Simulation summary

Q: What does HSE06 give for the (010) monoclinic Au₂ORb₄ surface (C2/m) (8.7 Å film)?
A: The calculated Eg is 1.88 eV.

Task: estimate the HISS result for a (001) film of HfZr2Rh3 (about 15 Å thick (on the ordered crystal's own axes), with Co for the outermost Rh).
Answer: calculated Eg 0.00 eV